Simulation summary

Q: What does DD-PBE0 on r2SCAN geometries give for K_i in amorphous Ta2O5 (charge +1, Fermi level at the gap centre, ⟨lowest-energy site⟩ averaged over the simulation cells) (remark: not checked against measurements; a learned potential made the glass)?
A: The insertion energy relative to an isolated K atom is -4.04 eV.

Q: What does DFT-HSE06 give for O_i in a-In-Ga-Zn-O (In:Ga:Zn = 3:1:2) (site with a peroxide configuration at q = 0, one O bonded to two In (2.15, 2.17 Å), the other to Zn (2.00 Å) and In (2.26 Å)) (remark: a learned potential made the glass; not checked against measurements, and a related check on crystals missed; the RPA puts such levels lower in energy; one site in one model)?
A: The transition level ε(-2/0) measured down from the CBM is 0.87 eV.

Q: What does r2SCAN-D4//ωB97X-D3(BJ) give for the gas-phase electron-impact dissociative ionization e + InH2(PH3) → InH2⁺ + PH3 + 2e (remark: not checked against measurements)?
A: The thermochemical onset at 0 K is 7.19 eV.

Q: What does DLPNO-CCSD(T)/CBS//B3LYP-D4 plus ωB97M-V/SMD solvation give for the aqueous cleavage of the Si-O bond of Si(OH)3-OSiH3 (a cluster model of SiO2) by HF2⁻ (3 further explicit waters, etchant at 1 mol/L, associative path) (remark: this method missed its lab check)?
A: The Gibbs free energy of activation ΔG‡ at 25 °C for the greatest climb from the reactants or any previously reached minimum is 54.0 kJ/mol and the per-bond log10 TST rate (rate in s⁻¹) for 1 M etchant at T = 25 °C is 3.3.